Task: estimate the PBEsol result for Cl_Se (site 1 of 2) in NaRhSe2 [R3m] (with 25% chlorine) (remark: doubtful).
Answer: net spin moment of the cell 0.225 μB and largest spin moment on one atom 0.146 μB

Q: What does PBEsol+U give for Pb_Ag in NaAgV2O4F4 [P2/c] (1 out of 4)?
A: The net spin moment of the cell is 1 μB and the largest spin moment on one atom is 0.545 μB.

Task: estimate the mTASK result for Sc_Sr in monazite-type strontium selenate (1 out of 4).
Answer: net spin moment of the cell 1 μB and largest spin moment on one atom 0.357 μB

Q: What does rev-vdW-DF2 give for Sr2In4O7N [Pma2] (middle pair)?
A: The net spin moment of the cell is 2 μB and the largest spin moment on one atom is 0.537 μB.

Q: What does N12 give for neutral H_i in PbTi2SnO6 [Amm2] (cell size N_atoms = 30) (remark: doubtful)?
A: The net spin moment of the cell is 0.001 μB and the largest spin moment on one atom is 0.000 μB.

Task: estimate the PBEsol result for Cd_In in InBr (indium monobromide) [Cmcm] (1 out of 12) (remark: doubtful).
Answer: net spin moment of the cell 0.420 μB and largest spin moment on one atom 0.088 μB

Task: estimate the HLE17 result for neutral V_Br (site 2 of 2) in Ti2HgBr4 [C2/m] (cell size N_atoms = 28) (remark: doubtful).
Answer: net spin moment of the cell 5 μB and largest spin moment on one atom 1.730 μB

Q: What does r²SCAN+SOC give for Bi_Te (next to 6 Li and 3 Na) in NaLiTe [P-62m] (with 11.1% bismuth) (remark: doubtful: the moment doesn't fit the electron count, so bands are partly filled on this k-mesh)?
A: The net spin moment of the cell is 0.899 μB, the largest spin moment on one atom is 0.247 μB and the largest orbital moment on one atom, in size is 0.218 μB.

Task: estimate the BLYP result for neutral H_i in vacancy-ordered double perovskite rubidium hexachlorozirconate (cell size N_atoms = 36).
Answer: net spin moment of the cell 0.996 μB and largest spin moment on one atom 0.331 μB

Q: What does r2SCAN give for neutral V_Mn in wurtzite-stannite Cu2MnSiS4 (cell size N_atoms = 32)?
A: The net spin moment of the cell is 13 μB and the largest spin moment on one atom is 4.306 μB.

Q: What does LDA+U give for V substituting for Sn in BeAg2SnS4 [I-4] (1 in 4)?
A: The net spin moment of the cell is 1.001 μB and the largest spin moment on one atom is 1.261 μB.

Task: estimate the r2SCAN result for Ir_Si (site 2 of 2) in coesite (silicon(IV) oxide) [C2/c] (1 out of 8).
Answer: net spin moment of the cell 1 μB and largest spin moment on one atom 0.477 μB

Q: What does HLE17 give for Al_Si in CuSiO3 (copper(II) metasilicate) [Pmma] (with 12.5% aluminum) (remark: not the ground state)?
A: The net spin moment of the cell is 7.003 μB and the largest spin moment on one atom is 0.598 μB.

Q: What does LDA give for Ge_Sb in Y3SbO7 [Cmcm] (1 out of 4) (remark: doubtful: the moment doesn't fit the electron count, so bands are partly filled on this k-mesh)?
A: The net spin moment of the cell is 0.773 μB and the largest spin moment on one atom is 0.161 μB.

Q: What does LDA give for Cr substituting for Cd in CdCN2 [R-3m] (1 in 8)?
A: The net spin moment of the cell is 4 μB and the largest spin moment on one atom is 3.469 μB.

Task: estimate the PBEsol result for neutral V_As (site 5 of 5) in In8P3As5 [R3m] (cell size N_atoms = 48) (remark: doubtful).
Answer: net spin moment of the cell 0.332 μB and largest spin moment on one atom 0.035 μB

Q: What does r2SCAN give for neutral V_P (site 2 of 2) in Sr4P2ClBr [P2/m] (cell size N_atoms = 32) (remark: doubtful)?
A: The net spin moment of the cell is 0.088 μB and the largest spin moment on one atom is 0.002 μB.

Task: estimate the PBEsol result for neutral V_Co in RaCo2F6 [P-31m] (cell size N_atoms = 27).
Answer: net spin moment of the cell 17 μB and largest spin moment on one atom 2.867 μB

Task: estimate the SOGGA result for C_O (next to 2 Sc and 1 Ta) in wolframite-type scandium orthotantalate [P2/c] (1 out of 16).
Answer: net spin moment of the cell 1.999 μB and largest spin moment on one atom 0.689 μB

Task: estimate the mBEEF result for Sn_Mn in Li2MnBr5 [Cm] (1 out of 4) (remark: doubtful: the moment doesn't fit the electron count, so bands are partly filled on this k-mesh).
Answer: net spin moment of the cell 4.33 μB and largest spin moment on one atom 4.163 μB

Q: What does r2SCAN give for neutral V_Mo in CaMoO4 (calcium molybdenum oxide) [I41/amd] (cell size N_atoms = 48)?
A: The net spin moment of the cell is 6 μB and the largest spin moment on one atom is 1.413 μB.

Task: estimate the PBEsol result for N substituting for O (site 3 of 3) in Rb2LiAsO4 [Cmc21] (1 in 24).
Answer: net spin moment of the cell 1 μB and largest spin moment on one atom 0.591 μB

Q: What does r2SCAN give for neutral V_Al in GaAlSSe2 [Cc] (cell size N_atoms = 30)?
A: The net spin moment of the cell is 1 μB and the largest spin moment on one atom is 0.322 μB.

Q: What does r2SCAN give for a neutral In-on-Bi antisite in InBiO4 [P2/c] (24-atom cell)?
A: The net spin moment of the cell is 2 μB and the largest spin moment on one atom is 0.739 μB.